Within r²SCAN, cleavage fracture on (001) planes in copper dialuminide in I4/mcm (C16 structure, cut between atomic planes 1.20 Å apart, with Cu outermost on one side and Al on the other) is found to have a bonds cut per unit area of the cleavage plane of 61.4 per nm² and a longitudinal elastic constant normal to the plane of 204 GPa.
Cleavage fracture on (111) planes in Pt₃Ti in Pm-3m (L12 structure, cut between atomic planes 2.26 Å apart, with Pt and Ti outermost on both sides) was studied in r²SCAN, where its bonds cut per unit area of the cleavage plane equals 45.1 per nm² and its longitudinal elastic constant normal to the plane equals 453 GPa.
Within r²SCAN, cleavage on the (001) plane of Ti2N in P42/mnm (anti-rutile-type structure, cut between atomic planes 1.51 Å apart, with Ti and N outermost on both sides) is found to have a bonds cut per unit area of the cleavage plane of 16.4 per nm² and a longitudinal elastic constant normal to the plane of 464 GPa.
Within r²SCAN, cleavage fracture on (101) planes in vanadium trialuminide in I4/mmm (D022 structure, cut between atomic planes 0.85 Å apart, with Al outermost on both sides) is found to have a bonds cut per unit area of the cleavage plane of 59.1 per nm² and a longitudinal elastic constant normal to the plane of 259 GPa.
Cleavage fracture on (100) planes in aluminum nitride in F-43m (cut between atomic planes 1.09 Å apart, with N outermost on one side and Al on the other) was studied in r²SCAN, where its bonds cut per unit area of the cleavage plane equals 21.0 per nm² and its longitudinal elastic constant normal to the plane equals 310 GPa.
Within r²SCAN, cleavage fracture on (10-14) planes in silicon carbide in P6₃mc (4H polytype, cut between atomic planes 0.16 Å apart, with Si outermost on one side and C on the other) is found to have a bonds cut per unit area of the cleavage plane of 17.7 per nm² and a longitudinal elastic constant normal to the plane of 476 GPa.
Cleavage fracture on (101) planes in niobium trialuminide in I4/mmm (D022 structure, cut between atomic planes 0.87 Å apart, with Al outermost on both sides) was studied in r²SCAN, where its bonds cut per unit area of the cleavage plane equals 55.6 per nm² and its longitudinal elastic constant normal to the plane equals 272 GPa.
Within r²SCAN, cleavage on the (001) plane of Ni2Si in Pnma (Co2Si-type structure, axes b < a < c, cut between atomic planes 0.63 Å apart, with Ni outermost on both sides) is found to have a bonds cut per unit area of the cleavage plane of 76.8 per nm² and a longitudinal elastic constant normal to the plane of 372 GPa.